Computed values

Crystal & Symmetry & Case & Method & Remark & Result \\
\hline
GaAlSe3 & R-3 & - & PBEsol & without LO-TO splitting & highest-frequency Γ mode without LO–TO splitting 312 cm⁻¹ \\
RbSrInP2 & P-4m2 & - & PBE & - & atomic volume 37.6 Å^3/atom \\
ZrN & P6_3/mmc & -0.8% biaxial strain in the (0001) plane & PET-OMAD-S (machine-learned potential) & - & lowest optical-branch frequency at the BZ center (negative for an imaginary mode) 178.4 cm⁻¹ \\
ordered MoSe1.5Te0.5 & P3m1 & +1.2% biaxial strain in the (0001) plane & PBE+D3(BJ) & - & atomic volume 21.2 Å^3/atom \\